First-principles data

r²SCAN+rVV10 gives a single Mn adatom at an A step (with a square microfacet) of Pd(111) (remark: this method missed its lab check on barriers; the slab's magnetism may be an artefact) a diffusion barrier for hops on the terrace above the step of 0.103 eV, a barrier to adatom hopping along the ascending step edge, on the lower terrace side of 0.378 eV, an energy barrier for an adatom at the upper step edge to hop down to the lower terrace of 0.575 eV, an Ehrlich–Schwoebel barrier for hopping (step-descent saddle energy minus terrace saddle energy) of 0.636 eV, an Eex for descent of the step (from the upper edge) of 0.309 eV and an additional step-edge barrier for exchange descent, taken as descent saddle energy minus terrace saddle energy of 0.370 eV. HSE06-D3(BJ)//r²SCAN+rVV10 with a ωB97M-V cluster correction gives the etch step (*N)2(*NH)ZrF + HF(g) + H2O(g) → (*N)2ZrF2···*NH2 + H2O(g) (HF adding across the Zr-N back bond (to *NH), with H2O as the proton's relay; Zr in place of the reacting Si atom; the site also has a dative bond to *NH) on β-phase Si3N4 (0001) surface functionalized with NH2 at 6.0 groups/nm² and NH at 6.0 groups/nm² (1.50 nm² surface cell) (remark: r2SCAN+rVV10 missed its lab check on barriers; a proton is already shared or passed in the adsorbed state) a barrier height above the first point on the reaction path of 0.51 eV.